Within r²SCAN+SOC, NbLi2F6 (space group P-31m) is found to have a calculated bandgap energy of 0.00 eV.

Within GGA-PBEsol, VK3O4 (space group I-42m) is found to have a calculated bandgap energy of 3.75 eV.

Within HSE12, the CuRh(110) surface (space group I41/amd) (11.7 Å film) is found to have a calculated bandgap energy of 0.00 eV.

Within GGA-PBEsol, BiY3O4Se2 (space group Amm2) is found to have a calculated bandgap energy of 1.71 eV.

A nanosheet of plumboselite (Pb3SeO5) (1 layer) was studied in HLE16, where its calculated bandgap energy equals 3.76 eV.

the NaK2SbO4(100) surface (space group I-4) (12.2 Å film) was studied in HSE06, where its calculated bandgap energy equals 4.27 eV.

Within HISS+SOC, AlPdMg3 (space group Pmmn) is found to have a calculated bandgap energy of 0.00 eV.

Within PBEsol+DMFT, the Ga3Co4Ta(100) surface (space group I4/mmm) (4.1 Å film) is found to have a calculated bandgap energy of 0.00 eV.

the NiTaP(100) surface (space group Pnma) (9.1 Å film) was studied in r²SCAN+rVV10, where its calculated bandgap energy equals 0.00 eV.

the In3Sc2La(110) surface (space group P4/mmm) (10.2 Å film) was studied in r²SCAN, where its calculated bandgap energy equals 0.00 eV.

the Al4PAs3(11-20) surface (space group P3m1) (6.0 Å film) was studied in HISS, where its calculated bandgap energy equals 2.03 eV.

Within LDA, the AlNiHf4(101) surface (space group P4/mcc) (8.1 Å film) is found to have a calculated bandgap energy of 0.00 eV.

SnCu2Hf2SiAs2 (space group P-4m2) was studied in GGA-PBEsol, where its calculated bandgap energy equals 0.00 eV.

PbCa7O4Po4 (space group I-42m) was studied in GGA-PBEsol, where its calculated bandgap energy equals 1.67 eV.

Within HSE06, In2Al2PAs3 (space group Cmm2) is found to have a calculated bandgap energy of 1.74 eV.

Within r²SCAN+D3(BJ), a sheet of HfTi2Se6 (space group P-31m) (1 layer) (remark: doubtful: the gap is so narrow that the bands may be crossed or inverted) is found to have a calculated bandgap energy of 0.11 eV.